DFT results

InGaP₆O₁₈ (space group P1, no. 1) by PBE -> mean electron mass 0.62 m_e
CaPbTe₂ (space group R3̄m, no. 166) by PBEsol -> mean electron mass 0.18 m_e
Li₆VPO₈ (space group Pm, no. 6) by PBEsol (remark: doubtful) -> mean electron mass 7.12 m_e
Mg₂Cd₂ZnHg₃Te₈ (space group Cm, no. 8) by PBE -> mean electron mass 0.04 m_e